Simulation summary

Ag2GaAlSe2S2 [C2] / AMSET without the carriers' screening of phonons (r2SCAN's bands fitted to HSE06's, with spin-orbit coupling) / Seebeck coefficient with 10¹⁹ electrons per cm³ at 900 K by AMSET: -234 μV/K / rate at which polar phonons scatter electrons in the pure crystal at 900 K: 135.0 per ps